DFT results

compound, system, functional, remark, initial-state ΔBE(Ga 1s) vs. the Ga mean in the defect-free film [eV], "ΔEB(Ga 1s, initial state) with respect to the same site in the defect-free cell [eV]"
"a-InGaZnO4 (low density, 5.53 g/cc)", "Ga atom (bonded to 4 O; 3.50 Å from the defect) at interstitial H (charge -1; as a hydroxyl; nearest metals Ga at 2.4 Å, Zn at 2.5 Å, Zn at 2.5 Å, Zn at 2.9 Å and Ga at 3.1 Å)", r2SCAN, "not checked against measurements; a learned potential made the glass; it may ionize in a larger cell; metals trap two of the electrons, and in HSE06 such forms are almost never as stable as charge +1; includes a lasting rearrangement of the glass; without the cell's charged background, about 0.2 eV higher per unit of positive charge; with the core hole its sign may differ", -0.44, -0.10